## La$_2$MgAl$_2$ (space group P4/mbm, No. 127), no spin
r2SCAN meta-GGA results
enthalpy of formation: -0.32 eV/atom

## GeAsF$_7$ (space group R3m, No. 160)
rev-vdW-DF2 results
enthalpy of formation: -2.28 eV/atom

## Rb2OsTaO6 (space group Fm-3m)
r2SCAN meta-GGA results
enthalpy of formation: -2.09 eV/atom

## Bi(BF$_4$)F$_2$ (space group P$\bar{4}$2m, No. 111)
r2SCAN meta-GGA results
enthalpy of formation: -2.78 eV/atom

## V4CrIrSi2 (space group Pm)
r2SCAN meta-GGA results
enthalpy of formation: -0.56 eV/atom

## BaGaSiH (space group P3m1, No. 156)
DFT (PBE) results
enthalpy of formation: -0.43 eV/atom

## CsLaS$_2$ (space group R$\bar{3}$m, No. 166)
HSE06 hybrid DFT results
enthalpy of formation: -2.08 eV/atom

## Ho4Ni2InGe4 (space group C2/m)
r2SCAN meta-GGA results
enthalpy of formation: -0.87 eV/atom